[DFT-PBEsol] SnCuO2 (P4/nmm), (100) surface, 3.8 Å film: average nearest-neighbor distance = 2.000 Å, film thickness measured between the outermost atomic centers = 1.919 Å, shortest nearest-neighbor distance = 1.908 Å
[HSE06@PBE] BiSbS2I2 (Pmc21, #26), 2D slab, thickness 1 layer: EA = 4.24 eV
[rev-vdW-DF2] Y2Pd2Pb (P4/mbm), (100) surface, 7.7 Å film (remark: doubtful: it includes the strain energy of another functional's geometry): surface energy γ = 1.35 J m-2
[GFN1-xTB (tight binding)] fcc platinum, neutral lattice vacancy (Vac_Pt), 27-atom cell, chemical potentials of the pure elements: formation energy E_f = -0.33 eV [lab value: Pt (Fm-3m): vacancy formation energy 34.3 kcal/mol]